Relaxed structures from a DFT study of these cases:
- P on Si's site with added H near the interface of Si4O5N2 on Si(001)
- P on Si's site near the interface of Si4O5N2 on Si(001)

They can include metastable forms and reference structures, such as a clean host or a free molecule. Learned potentials proposed many of the starting structures, and made any amorphous part.

A periodic cell (H7N22O54PSi153), relaxed in r2SCAN:
237
Lattice="11.5491 0 0 0 11.5491 0 -0.5436 -0.5228 28.8671" pbc="T T T"
O 10.907 7.29 0.162
O 0.391 11.338 0.289
O 3.3 11.31 0.315
Si 10.297 11.413 0.489
Si 9.293 3.84 0.563
O 5.15 6.016 0.585
Si 4.568 7.525 0.645
Si 4.942 11.244 0.621
Si 2.191 3.555 0.656
Si 5.192 3.28 0.824
Si 9.462 7.441 1.001
Si 2.268 7.574 1.006
Si 1.842 11.338 1.109
Si 9.555 1.78 1.799
O 5.548 8.061 1.832
Si 5.468 5.23 2.033
Si 1.785 5.517 2.021
Si 9.545 9.573 1.952
Si 5.478 1.448 2.125
Si 1.834 1.813 2.22
Si 9.371 5.508 2.224
Si 5.527 9.652 2.28
Si 1.812 9.41 2.367
Si 7.575 1.703 3.247
Si 11.35 1.84 3.395
Si 11.395 5.544 3.423
Si 7.384 5.591 3.412
Si 7.609 9.639 3.381
Si 3.643 5.547 3.5
Si 11.332 9.44 3.502
Si 3.689 1.706 3.621
Si 3.68 9.55 3.731
Si 7.485 3.626 4.716
Si 7.49 7.596 4.697
Si 7.574 -0.08 4.807
Si 11.372 3.679 4.843
Si 11.347 7.485 4.803
Si 11.357 11.432 4.77
Si 3.69 3.667 4.904
Si 3.69 7.498 4.868
Si 3.633 11.431 5.043
Si 9.404 3.661 6.134
Si 9.398 7.512 6.125
Si 5.636 3.65 6.203
Si 1.736 3.661 6.223
Si 1.726 7.516 6.179
Si 5.633 7.538 6.177
Si 1.658 11.416 6.245
Si 5.65 11.408 6.212
Si 9.47 11.422 6.176
Si 5.641 5.603 7.537
Si 9.408 5.585 7.496
Si 1.698 9.457 7.528
Si 5.611 9.464 7.544
Si 9.436 9.462 7.496
Si 5.617 1.747 7.585
Si 1.714 1.762 7.603
Si 9.444 1.764 7.56
Si 1.734 5.605 7.564
Si 3.67 1.741 8.911
Si 7.527 1.728 8.938
Si 11.354 1.75 8.95
Si 3.689 5.613 8.901
Si 7.54 5.587 8.913
Si 11.326 5.585 8.887
Si 3.641 9.473 8.86
Si 7.535 9.464 8.898
Si 11.344 9.458 8.893
Si 7.546 7.533 10.232
Si 11.335 7.533 10.222
Si 3.65 7.573 10.241
Si 3.649 -0.181 10.267
Si -0.186 3.668 10.281
Si 3.678 3.662 10.255
Si 7.519 3.655 10.263
Si -0.184 11.36 10.309
Si 7.512 11.358 10.321
Si 1.759 3.641 11.626
Si 9.431 3.629 11.611
Si 5.599 3.667 11.619
Si 1.699 7.511 11.59
Si 5.608 7.612 11.555
Si 9.45 7.585 11.615
Si 1.763 -0.172 11.681
Si 5.541 -0.166 11.663
Si 9.445 -0.167 11.684
Si 9.475 5.599 12.839
Si 5.539 5.674 12.837
Si 5.564 1.752 13.021
Si 1.746 5.568 12.953
Si 1.738 9.407 12.984
Si 5.624 9.465 13.037
Si 1.741 1.748 13.066
Si 9.439 1.753 13.059
Si 9.425 9.483 13.071
P 3.681 8.616 13.858
Si 7.513 5.761 14.04
Si -0.219 5.428 14.247
Si 3.692 5.597 14.296
Si -0.188 1.709 14.449
Si 7.478 1.733 14.391
Si 3.676 1.833 14.434
Si -0.157 9.417 14.402
Si 7.517 9.638 14.531
Si 7.327 3.863 15.314
H 3.879 10.343 15.33
Si -0.132 7.359 15.521
Si 7.528 7.549 15.573
Si -0.173 -0.239 15.816
Si -0.267 3.618 15.849
Si 3.613 3.781 15.763
Si 3.727 7.386 15.815
Si 3.754 0.114 15.99
Si 7.618 0.013 16.079
Si 9.069 3.875 16.776
Si 5.613 4.454 16.825
Si 9.482 7.105 16.774
Si 5.786 6.815 16.938
Si 1.678 6.898 16.923
Si 1.711 0.25 17.079
H 1.563 1.739 17.091
Si 1.712 4.374 17.076
Si 5.608 0.055 17.392
N 9.288 5.453 17.415
Si 9.692 -0.019 17.485
O 8.319 2.807 17.849
O 1.391 7.883 18.216
O 5.382 10.179 18.247
O 6.054 4.011 18.383
N 9.763 7.663 18.413
O 10.263 1.137 18.54
N 5.692 1.406 18.526
O 6.295 7.022 18.491
O 9.469 10.264 18.476
O 1.986 3.738 18.575
Si 6.921 2.668 18.685
Si 9.698 6.035 18.949
Si 1.849 -0.012 19.4
Si 9.382 8.962 19.429
O 11.132 5.475 19.459
O 3.422 8.71 19.565
Si 4.434 9.984 19.577
N 3.567 -0.058 19.654
Si 1.814 8.409 19.683
Si 4.55 1.365 19.853
Si 7.133 7.095 19.883
N 1.048 1.523 19.995
N 7.795 8.698 20.027
Si 10.87 1.346 20.053
Si 1.925 3.074 20.06
N 8.479 5.95 20.123
N 1.19 10.019 20.066
O 7.407 2.397 20.197
N 3.486 2.568 20.616
O 1.355 7.135 20.67
O 7.549 -0.26 20.833
Si 0.442 5.737 20.82
O 10.373 9.043 20.765
O 5.411 9.735 20.841
O 10.604 0.013 20.921
O 10.139 2.522 20.903
H 6.13 6.858 20.922
O 1.322 4.334 20.99
Si 7.017 9.778 21.089
Si -0.104 10.212 21.189
Si 7.046 1.224 21.289
N 5.365 1.196 21.41
Si 9.008 5.67 21.731
N 10.743 5.899 22.027
H 2.886 0.567 22.12
Si 3.869 1.653 22.121
O 8.626 4.181 22.233
Si 9.257 2.698 22.279
O 8.01 1.671 22.507
O 8.09 6.718 22.555
O 7.322 9.297 22.62
O 0.537 10.384 22.68
Si 7.226 7.838 23.324
O 5.638 7.448 23.365
O 10.198 2.478 23.565
O 3.929 2.083 23.692
H 1.235 4.725 23.736
Si 10.955 6.176 23.719
O 10.797 7.76 24.074
Si 1.005 10.902 24.172
H 7.07 4.39 24.328
N 0.854 5.47 24.306
O 3.222 8.101 24.335
O 2.513 -0.059 24.382
O 9.64 5.548 24.456
O 0.053 0.568 24.632
Si 4.703 7.522 24.685
Si 3.571 1.049 24.941
Si 10.487 1.686 24.941
N 7.831 7.759 24.925
N 0.874 9.496 25.134
N 7.104 4.958 25.163
Si 8.377 6.094 25.317
Si 10.901 8.768 25.347
O 4.909 0.28 25.429
O 4.595 6.034 25.364
O 9.785 9.93 25.425
Si 2.192 8.51 25.543
O 9.202 0.938 25.588
N 5.374 8.625 25.823
O 10.999 2.796 25.984
Si 1.343 5.555 25.962
Si 7.055 8.839 26.04
N 7.268 10.561 26.022
O 3.016 1.946 26.166
Si 5.725 5.149 26.16
O 1.804 7.084 26.212
Si 8.895 11.031 26.233
O 2.471 4.475 26.391
Si 5.929 -0.076 26.658
O 10.872 7.926 26.723
O 2.955 9.385 26.656
N 5.089 3.678 26.791
N 8.863 6.161 26.942
Si 3.395 3.295 27.022
N 0 5.265 27.007
Si 4.449 9.103 27.173
O 6.488 1.303 27.304
Si -0.398 3.626 27.352
O 6.285 6.04 27.41
Si 10.452 6.518 27.424
O 7.448 8.386 27.558
O 9.224 11.025 27.825
Si 6.073 2.758 27.925
Si 7.618 6.798 27.947
N 5.099 10.538 27.882
O 0.719 2.837 28.201
O 4.367 7.886 28.217
O 9.885 3.605 28.323
O 7.427 3.454 28.471
H 1.203 7.294 28.519
N 3.185 2.996 28.736

A periodic cell (H7N22O54PSi153), relaxed in r2SCAN:
237
Lattice="11.5491 0 0 0 11.5491 0 -0.5436 -0.5228 28.8671" pbc="T T T"
O 10.917 7.292 0.164
O 3.31 11.324 0.324
O 0.402 11.351 0.299
Si 10.308 11.417 0.501
Si 9.304 3.841 0.569
O 5.156 6.023 0.593
Si 4.953 11.252 0.626
Si 2.201 3.557 0.655
Si 4.578 7.534 0.653
Si 5.201 3.282 0.827
Si 9.474 7.447 1.006
Si 2.278 7.586 1.013
Si 1.852 11.351 1.12
Si 9.566 1.788 1.811
O 5.56 8.071 1.838
Si 5.476 5.234 2.038
Si 1.797 5.524 2.021
Si 9.558 9.579 1.961
Si 5.491 1.457 2.137
Si 1.843 1.826 2.233
Si 9.383 5.514 2.228
Si 5.54 9.662 2.287
Si 1.823 9.421 2.376
Si 7.59 1.72 3.265
Si 11.358 1.858 3.411
Si 7.395 5.603 3.418
Si 11.408 5.557 3.427
Si 7.622 9.651 3.39
Si 3.653 5.559 3.506
Si 11.344 9.453 3.513
Si 3.701 1.723 3.632
Si 3.693 9.565 3.738
Si 7.503 3.648 4.737
Si 7.503 7.608 4.705
Si 7.588 -0.068 4.82
Si 11.36 7.497 4.812
Si 11.367 11.446 4.782
Si 3.702 3.686 4.916
Si 11.384 3.702 4.859
Si 3.702 7.512 4.873
Si 3.645 11.446 5.051
Si 9.412 7.532 6.137
Si 9.483 -0.109 6.194
Si 1.749 3.683 6.239
Si 5.648 3.672 6.215
Si 9.422 3.7 6.166
Si 1.739 7.533 6.187
Si 5.644 7.556 6.184
Si 5.661 11.425 6.221
Si 1.671 11.434 6.254
Si 9.423 5.631 7.543
Si 1.713 9.474 7.536
Si 9.447 9.477 7.513
Si 1.729 1.779 7.614
Si 5.632 1.767 7.591
Si 9.461 1.79 7.571
Si 1.749 5.63 7.581
Si 5.654 5.627 7.551
Si 5.622 9.481 7.553
Si 3.686 1.752 8.92
Si 7.543 1.756 8.94
Si 3.704 5.636 8.916
Si 7.537 5.636 8.949
Si 11.359 5.636 8.931
Si 3.653 9.496 8.872
Si 7.542 9.489 8.913
Si 11.363 9.485 8.906
Si 11.371 1.776 8.964
Si -0.17 -0.167 10.321
Si 3.684 -0.168 10.284
Si 7.521 -0.158 10.32
Si -0.173 3.697 10.294
Si 3.692 3.678 10.257
Si 7.528 3.683 10.265
Si -0.174 7.593 10.284
Si 3.681 7.598 10.256
Si 7.521 7.585 10.287
Si 9.436 3.647 11.616
Si 1.776 3.661 11.63
Si 5.608 3.685 11.62
Si 9.454 7.613 11.632
Si 5.583 7.704 11.636
Si 1.788 -0.163 11.684
Si 5.574 -0.198 11.681
Si 9.452 -0.156 11.682
Si 1.767 7.554 11.652
Si 9.48 5.617 12.84
Si 5.551 5.705 12.822
Si 5.577 1.748 12.994
Si 1.754 5.585 12.964
Si 1.742 1.761 13.057
Si 9.438 1.762 13.052
Si 1.736 9.464 13.068
Si 9.408 9.5 13.079
Si 5.473 9.53 13.188
Si 7.515 5.776 14.041
Si -0.217 5.441 14.251
Si 3.712 5.657 14.281
Si -0.192 1.713 14.436
Si 7.476 1.722 14.384
Si 3.687 1.814 14.406
Si -0.202 9.423 14.409
Si 7.494 9.63 14.491
P 3.312 9.445 14.832
Si 7.326 3.859 15.284
Si -0.12 7.362 15.533
Si 7.543 7.561 15.578
Si 3.609 3.803 15.745
H 2.101 9.424 15.708
Si -0.194 -0.225 15.81
Si -0.27 3.611 15.833
Si 3.712 -0.047 15.854
Si 3.743 7.396 15.901
Si 7.621 -0.029 16.052
Si 9.062 3.857 16.75
Si 5.62 4.439 16.801
Si 9.491 7.081 16.777
Si 5.817 6.793 16.945
Si 1.676 6.852 16.947
Si 1.719 0.214 17.047
H 1.686 1.711 17.084
Si 1.693 4.356 17.071
Si 5.595 -0.055 17.317
N 9.284 5.426 17.417
Si 9.676 -0.038 17.483
O 8.3 2.757 17.783
O 1.367 7.824 18.243
O 5.354 10.099 18.21
O 6.034 3.944 18.348
N 5.648 1.333 18.433
N 9.772 7.63 18.419
O 10.239 1.116 18.543
O 6.293 6.969 18.508
O 9.476 10.232 18.466
Si 6.899 2.592 18.61
O 1.978 3.701 18.558
Si 9.7 6.002 18.952
Si 1.837 -0.057 19.375
Si 9.386 8.932 19.426
O 11.132 5.437 19.464
N 3.555 -0.112 19.621
O 3.41 8.659 19.569
Si 4.423 9.931 19.558
Si 1.802 8.365 19.698
Si 4.537 1.311 19.799
Si 7.139 7.056 19.892
Si 10.862 1.318 20.048
N 1.04 1.483 19.973
Si 1.919 3.032 20.04
N 7.798 8.66 20.018
O 7.4 2.313 20.114
N 8.484 5.917 20.129
N 1.18 9.983 20.061
N 3.483 2.518 20.577
O 1.353 7.096 20.693
O 7.558 -0.307 20.809
Si 0.442 5.695 20.825
O 10.368 9.019 20.77
O 5.411 9.698 20.816
O 10.597 -0.012 20.92
O 10.139 2.499 20.901
H 6.14 6.828 20.936
O 1.323 4.289 20.982
Si 7.015 9.739 21.075
Si 7.047 1.178 21.241
Si -0.108 10.188 21.19
N 5.366 1.148 21.351
Si 9.011 5.641 21.737
N 10.745 5.863 22.035
H 2.898 0.519 22.096
Si 3.879 1.607 22.081
O 8.616 4.153 22.232
Si 9.249 2.671 22.27
O 7.995 1.647 22.463
O 8.097 6.694 22.561
O 7.318 9.27 22.609
O 0.54 10.37 22.677
Si 7.23 7.816 23.325
O 5.642 7.429 23.371
O 10.177 2.45 23.565
O 3.95 2.047 23.651
H 1.241 4.712 23.746
Si 10.96 6.161 23.723
O 10.803 7.747 24.072
Si 1.011 10.892 24.167
H 7.075 4.382 24.339
N 0.862 5.462 24.311
O 3.229 8.095 24.339
O 2.519 -0.067 24.374
O 9.646 5.535 24.463
O 0.059 0.559 24.628
Si 4.708 7.515 24.692
Si 3.585 1.041 24.921
Si 10.491 1.674 24.944
N 7.837 7.751 24.926
N 0.88 9.487 25.131
N 7.11 4.954 25.171
Si 8.385 6.087 25.323
Si 10.907 8.757 25.345
O 4.92 0.273 25.423
O 4.601 6.03 25.377
O 9.791 9.919 25.43
Si 2.199 8.505 25.546
O 9.212 0.927 25.603
N 5.38 8.623 25.825
O 11.008 2.791 25.978
Si 1.352 5.55 25.966
Si 7.061 8.834 26.04
N 7.276 10.556 26.026
O 3.033 1.952 26.138
Si 5.734 5.147 26.169
O 1.812 7.079 26.216
Si 8.904 11.02 26.243
O 2.48 4.471 26.395
Si 5.936 -0.078 26.657
O 10.882 7.916 26.721
O 2.961 9.383 26.658
N 5.1 3.674 26.795
N 8.871 6.157 26.948
Si 3.406 3.289 27.017
N 0.008 5.258 27.01
Si 4.456 9.105 27.176
O 6.496 1.302 27.303
Si -0.39 3.619 27.351
O 6.295 6.037 27.418
Si 10.461 6.513 27.427
O 7.457 8.384 27.558
O 9.232 11.014 27.835
Si 6.084 2.756 27.929
N 5.104 10.542 27.883
Si 7.628 6.797 27.952
O 0.729 2.832 28.2
O 4.379 7.89 28.222
O 9.894 3.596 28.323
O 7.437 3.451 28.477
H 1.215 7.307 28.525
N 3.195 2.987 28.732

A periodic cell (H7N22O54PSi153, charge +1, net moment 1 μB), relaxed in r2SCAN:
237
Lattice="11.5491 0 0 0 11.5491 0 -0.5436 -0.5228 28.8671" pbc="T T T"
O 10.907 7.288 0.162
O 0.392 11.339 0.291
O 3.302 11.314 0.319
Si 10.298 11.412 0.485
Si 9.292 3.84 0.562
O 5.155 6.015 0.588
Si 4.571 7.524 0.646
Si 4.944 11.245 0.619
Si 2.192 3.553 0.654
Si 5.194 3.277 0.822
Si 9.461 7.439 0.998
Si 2.27 7.573 1.002
Si 1.843 11.339 1.109
Si 9.556 1.78 1.797
O 5.545 8.059 1.84
Si 9.546 9.572 1.946
Si 5.471 5.226 2.032
Si 1.786 5.516 2.018
Si 5.481 1.447 2.126
Si 1.833 1.814 2.222
Si 9.372 5.508 2.223
Si 5.528 9.652 2.278
Si 1.813 9.408 2.364
Si 7.579 1.703 3.247
Si 11.347 1.841 3.395
Si 11.396 5.544 3.42
Si 7.386 5.59 3.412
Si 7.612 9.638 3.376
Si 3.644 5.546 3.497
Si 11.332 9.439 3.496
Si 3.691 1.707 3.619
Si 3.681 9.551 3.728
Si 7.491 3.626 4.718
Si 7.492 7.597 4.692
Si 7.576 -0.082 4.804
Si 11.37 3.681 4.844
Si 11.347 7.485 4.798
Si 11.357 11.43 4.765
Si 3.692 3.668 4.902
Si 3.691 7.498 4.862
Si 3.634 11.431 5.04
Si 9.406 3.666 6.146
Si 9.4 7.514 6.121
Si 5.639 3.648 6.198
Si 1.737 3.66 6.219
Si 1.727 7.515 6.171
Si 5.635 7.537 6.17
Si 1.658 11.416 6.238
Si 5.652 11.406 6.205
Si 9.471 11.421 6.174
Si 5.645 5.602 7.529
Si 9.41 5.598 7.507
Si 1.699 9.456 7.519
Si 5.613 9.462 7.535
Si 9.437 9.461 7.494
Si 5.622 1.744 7.579
Si 1.714 1.759 7.597
Si 9.447 1.759 7.563
Si 1.734 5.605 7.556
Si 3.641 9.473 8.848
Si 3.673 1.736 8.899
Si 7.527 1.728 8.936
Si 11.36 1.748 8.95
Si 3.692 5.599 8.884
Si 7.533 5.595 8.919
Si 11.336 5.594 8.893
Si 7.532 9.469 8.895
Si 11.348 9.464 8.888
Si 3.68 3.654 10.245
Si 7.544 7.549 10.242
Si 11.341 7.549 10.23
Si 3.652 7.563 10.213
Si -0.187 3.669 10.274
Si 7.525 3.656 10.256
Si -0.18 11.357 10.312
Si 3.652 11.361 10.256
Si 7.514 11.358 10.322
Si 5.588 7.59 11.547
Si 1.759 3.624 11.609
Si 9.433 3.627 11.607
Si 5.601 3.652 11.603
Si 1.72 7.48 11.582
Si 9.453 7.584 11.62
Si 1.778 -0.185 11.68
Si 5.534 -0.174 11.659
Si 9.449 -0.165 11.683
Si 9.477 5.594 12.836
Si 5.552 5.655 12.828
Si 1.734 5.546 12.941
Si 5.571 1.747 13.018
Si 1.747 9.377 12.982
Si 5.633 9.448 13.034
Si 1.733 1.742 13.059
Si 9.44 1.753 13.056
Si 9.432 9.483 13.065
Si 7.517 5.757 14.042
Si -0.222 5.419 14.249
P 3.684 9.045 14.209
Si 3.689 5.619 14.256
Si -0.19 1.705 14.447
Si 7.481 1.728 14.39
Si 3.671 1.895 14.409
Si -0.154 9.401 14.407
Si 7.529 9.626 14.534
H 3.768 10.436 15.224
Si 7.333 3.857 15.311
Si -0.136 7.348 15.522
Si 7.542 7.543 15.575
Si -0.175 -0.246 15.808
Si 3.609 3.834 15.763
Si 3.729 7.373 15.825
Si -0.266 3.611 15.852
Si 3.73 0.259 16.035
Si 7.618 0.007 16.075
Si 9.07 3.867 16.781
Si 5.627 4.455 16.821
Si 9.487 7.095 16.786
Si 5.811 6.813 16.942
Si 1.661 6.896 16.933
Si 1.676 0.271 17.103
H 1.463 1.752 17.102
Si 1.702 4.377 17.089
Si 5.616 0.042 17.392
N 9.288 5.444 17.419
Si 9.696 -0.029 17.491
O 8.316 2.795 17.842
O 1.392 7.892 18.212
O 5.357 10.161 18.216
O 6.048 3.996 18.373
N 9.77 7.653 18.416
O 10.27 1.13 18.535
N 5.697 1.389 18.525
O 6.29 7.017 18.496
O 9.47 10.25 18.469
O 1.998 3.724 18.571
Si 6.922 2.657 18.686
Si 9.699 6.025 18.958
Si 1.849 -0.016 19.42
Si 9.386 8.953 19.434
O 11.136 5.465 19.457
N 3.568 -0.067 19.645
O 3.421 8.7 19.558
Si 4.43 9.973 19.57
Si 1.812 8.405 19.69
Si 4.552 1.354 19.858
Si 7.133 7.088 19.894
N 1.049 1.519 20.002
N 7.797 8.691 20.023
Si 10.869 1.342 20.058
Si 1.931 3.068 20.066
N 8.477 5.941 20.125
N 1.19 10.015 20.072
O 7.404 2.391 20.195
N 3.491 2.558 20.614
O 1.354 7.128 20.663
O 7.553 -0.265 20.822
Si 0.441 5.73 20.824
O 10.377 9.036 20.766
O 5.417 9.73 20.821
O 10.6 0.005 20.914
O 10.136 2.518 20.9
H 6.123 6.853 20.924
O 1.326 4.329 20.986
Si 7.021 9.774 21.087
Si -0.105 10.208 21.199
Si 7.05 1.216 21.291
N 5.369 1.184 21.409
Si 9.007 5.665 21.739
N 10.743 5.894 22.027
H 2.892 0.559 22.117
Si 3.875 1.645 22.127
O 8.623 4.175 22.233
Si 9.259 2.695 22.283
O 8.015 1.663 22.506
O 8.086 6.72 22.547
O 7.321 9.295 22.616
O 0.537 10.386 22.683
Si 7.224 7.836 23.326
O 5.636 7.45 23.363
O 10.204 2.475 23.563
O 3.933 2.079 23.693
Si 10.957 6.175 23.723
H 1.206 4.691 23.756
O 10.803 7.758 24.073
Si 1.007 10.902 24.179
H 7.067 4.387 24.329
N 0.855 5.466 24.306
O 3.222 8.104 24.335
O 2.516 -0.06 24.38
O 9.635 5.548 24.447
O 0.056 0.569 24.635
Si 4.702 7.522 24.686
Si 3.573 1.046 24.945
Si 10.488 1.685 24.944
N 7.832 7.757 24.924
N 0.875 9.495 25.136
N 7.102 4.958 25.162
Si 8.376 6.091 25.317
Si 10.902 8.766 25.348
O 4.912 0.278 25.43
O 4.594 6.033 25.363
O 9.786 9.928 25.422
Si 2.193 8.51 25.545
O 9.201 0.936 25.584
N 5.375 8.623 25.823
O 10.997 2.798 25.984
Si 1.344 5.554 25.963
Si 7.056 8.838 26.041
N 7.269 10.56 26.022
O 3.016 1.945 26.167
Si 5.723 5.149 26.159
O 1.802 7.083 26.21
Si 8.896 11.03 26.23
O 2.471 4.473 26.393
Si 5.932 -0.077 26.658
O 10.871 7.924 26.723
O 2.956 9.382 26.66
N 5.089 3.676 26.791
N 8.863 6.157 26.941
Si 3.395 3.294 27.022
N 0.001 5.264 27.009
Si 4.451 9.102 27.174
O 6.492 1.302 27.305
Si -0.397 3.626 27.354
O 6.284 6.039 27.409
Si 10.452 6.516 27.424
O 7.45 8.385 27.558
O 9.227 11.026 27.822
Si 6.075 2.758 27.922
Si 7.617 6.795 27.944
N 5.101 10.538 27.883
O 0.719 2.834 28.201
O 4.374 7.888 28.222
O 9.888 3.605 28.328
O 7.427 3.455 28.473
H 1.205 7.293 28.515
N 3.186 2.994 28.738

A periodic cell (H7N22O54PSi153, charge +1, net moment 1 μB), relaxed in r2SCAN:
237
Lattice="11.5491 0 0 0 11.5491 0 -0.5436 -0.5228 28.8671" pbc="T T T"
O 10.915 7.288 0.166
O 0.396 11.34 0.303
O 3.305 11.314 0.33
Si 10.302 11.412 0.496
Si 2.196 3.55 0.649
Si 9.299 3.837 0.562
O 5.153 6.016 0.591
Si 4.949 11.246 0.623
Si 4.575 7.527 0.651
Si 5.196 3.276 0.819
Si 9.468 7.439 1.002
Si 2.274 7.577 1.008
Si 1.846 11.341 1.12
Si 9.56 1.782 1.807
O 5.552 8.061 1.844
Si 5.472 5.226 2.034
Si 1.792 5.516 2.018
Si 9.551 9.571 1.957
Si 5.486 1.451 2.133
Si 1.836 1.819 2.23
Si 9.379 5.506 2.226
Si 5.534 9.653 2.285
Si 1.816 9.409 2.375
Si 7.584 1.711 3.259
Si 11.35 1.849 3.408
Si 11.402 5.547 3.425
Si 7.391 5.592 3.415
Si 7.617 9.64 3.388
Si 3.647 5.55 3.501
Si 11.335 9.442 3.51
Si 3.696 1.715 3.626
Si 3.686 9.555 3.735
Si 7.496 3.638 4.732
Si 7.496 7.596 4.704
Si 7.581 -0.077 4.814
Si 11.35 7.485 4.811
Si 11.359 11.436 4.778
Si 3.695 3.676 4.911
Si 11.373 3.692 4.857
Si 3.694 7.501 4.87
Si 3.637 11.437 5.045
Si 9.403 7.517 6.14
Si 1.741 3.671 6.231
Si 5.641 3.66 6.209
Si 9.411 3.687 6.166
Si 1.731 7.521 6.182
Si 5.636 7.543 6.18
Si 1.663 11.425 6.246
Si 5.654 11.416 6.214
Si 9.474 11.43 6.189
Si 5.644 5.612 7.547
Si 9.412 5.613 7.549
Si 1.702 9.464 7.527
Si 5.613 9.471 7.543
Si 9.439 9.466 7.509
Si 1.717 1.769 7.606
Si 5.622 1.755 7.586
Si 9.451 1.776 7.571
Si 1.738 5.614 7.574
Si 3.674 1.746 8.909
Si 7.529 1.746 8.941
Si 3.693 5.613 8.908
Si 11.354 5.617 8.93
Si 3.643 9.486 8.858
Si 7.53 9.48 8.905
Si 11.355 9.476 8.9
Si 11.363 1.767 8.958
Si 7.519 5.615 8.955
Si 3.653 7.581 10.234
Si -0.182 -0.175 10.314
Si 3.653 -0.176 10.267
Si 7.52 -0.173 10.319
Si -0.178 3.678 10.299
Si 3.677 3.659 10.262
Si 7.511 3.661 10.281
Si -0.183 7.579 10.27
Si 7.527 7.576 10.278
Si 1.769 3.637 11.641
Si 9.429 3.643 11.614
Si 5.582 3.654 11.636
Si 1.751 7.526 11.64
Si 5.566 7.629 11.596
Si 9.456 7.604 11.629
Si 1.769 -0.164 11.681
Si 5.548 -0.156 11.653
Si 9.449 -0.151 11.685
Si 9.478 5.612 12.839
Si 5.54 5.668 12.839
Si 1.748 5.564 12.964
Si 1.784 9.446 13.038
Si 1.743 1.735 13.091
Si 5.541 1.725 13.055
Si 9.428 1.768 13.055
Si 5.614 9.512 13.076
Si 9.441 9.498 13.068
Si 7.514 5.777 14.037
Si -0.222 5.444 14.252
Si 3.697 5.631 14.287
Si -0.208 1.723 14.443
Si 7.473 1.737 14.395
Si -0.152 9.423 14.414
P 3.702 9.403 14.418
Si 3.654 1.749 14.49
Si 7.541 9.634 14.531
Si 7.322 3.876 15.296
Si -0.135 7.37 15.532
Si 7.534 7.553 15.582
Si -0.219 -0.222 15.806
Si -0.269 3.63 15.841
Si 3.615 3.78 15.767
Si 3.735 7.458 15.817
Si 7.625 0.005 16.066
Si 3.668 11.107 16.06
Si 9.065 3.879 16.757
Si 5.614 4.464 16.813
Si 9.481 7.103 16.788
H 1.688 1.772 16.935
Si 5.792 6.828 16.946
Si 1.684 6.913 16.918
Si 1.663 0.281 17.038
H 3.429 9.857 16.96
Si 1.71 4.387 17.067
Si 5.643 -0.06 17.388
N 9.285 5.448 17.415
Si 9.669 -0.027 17.499
O 8.305 2.779 17.784
O 1.41 7.874 18.221
N 5.646 1.382 18.419
O 6.05 3.988 18.357
N 9.759 7.656 18.421
O 5.521 10.144 18.364
O 10.246 1.133 18.535
O 6.29 7.005 18.498
O 9.442 10.25 18.475
Si 6.904 2.627 18.617
O 1.987 3.737 18.553
Si 9.697 6.025 18.957
Si 1.848 -0.025 19.368
Si 9.369 8.951 19.442
O 11.137 5.47 19.453
N 3.571 -0.093 19.588
O 3.442 8.682 19.592
Si 4.459 9.954 19.615
Si 1.83 8.396 19.692
Si 4.54 1.343 19.793
Si 7.129 7.07 19.899
Si 10.868 1.341 20.046
N 1.047 1.515 19.954
Si 1.925 3.065 20.038
N 7.787 8.671 20.047
N 1.193 10.012 20.042
O 7.408 2.323 20.112
N 8.479 5.931 20.125
N 3.485 2.542 20.571
O 1.357 7.126 20.671
O 7.556 -0.297 20.822
Si 0.444 5.726 20.82
O 10.376 9.04 20.761
O 10.612 0.007 20.909
O 10.141 2.517 20.895
H 6.119 6.821 20.927
O 5.397 9.714 20.911
O 1.327 4.32 20.973
Si 7.013 9.753 21.115
Si 7.05 1.192 21.245
Si -0.095 10.206 21.181
N 5.367 1.17 21.339
Si 9.011 5.658 21.737
N 10.747 5.884 22.028
H 2.899 0.533 22.076
Si 3.881 1.622 22.079
O 8.62 4.168 22.226
Si 9.252 2.686 22.271
O 7.996 1.665 22.464
O 8.095 6.711 22.553
O 7.346 9.288 22.642
O 0.554 10.375 22.664
Si 7.238 7.826 23.338
O 5.649 7.443 23.37
O 3.954 2.05 23.648
O 10.182 2.458 23.56
Si 10.96 6.168 23.723
H 1.218 4.693 23.753
O 10.803 7.751 24.075
Si 1.013 10.894 24.162
H 7.077 4.376 24.339
N 0.86 5.462 24.306
O 3.231 8.099 24.335
O 2.522 -0.064 24.362
O 9.643 5.538 24.453
O 0.057 0.56 24.615
Si 4.71 7.518 24.688
Si 3.586 1.04 24.918
Si 10.491 1.675 24.939
N 7.84 7.747 24.937
N 0.88 9.49 25.126
N 7.11 4.95 25.17
Si 8.385 6.082 25.325
Si 10.908 8.761 25.348
O 4.919 0.272 25.422
O 4.602 6.03 25.368
O 9.792 9.922 25.431
Si 2.199 8.506 25.541
O 9.211 0.929 25.596
N 5.381 8.62 25.828
O 11.009 2.791 25.974
Si 1.349 5.55 25.963
Si 7.062 8.832 26.047
N 7.275 10.554 26.028
O 3.029 1.951 26.133
Si 5.731 5.146 26.164
O 1.807 7.08 26.209
Si 8.902 11.023 26.239
O 2.477 4.471 26.393
Si 5.935 -0.08 26.656
O 10.88 7.919 26.724
O 2.958 9.38 26.658
N 5.096 3.673 26.792
N 8.872 6.151 26.95
Si 3.402 3.288 27.011
N 0.007 5.257 27.01
Si 4.453 9.102 27.175
O 6.495 1.3 27.302
Si -0.393 3.617 27.347
O 6.291 6.035 27.416
Si 10.46 6.512 27.427
O 7.455 8.381 27.565
O 9.23 11.02 27.833
Si 6.08 2.754 27.923
Si 7.625 6.792 27.95
N 5.1 10.54 27.884
O 0.721 2.827 28.199
O 4.377 7.891 28.227
O 9.889 3.591 28.319
O 7.429 3.451 28.48
H 1.21 7.301 28.521
N 3.19 2.982 28.728
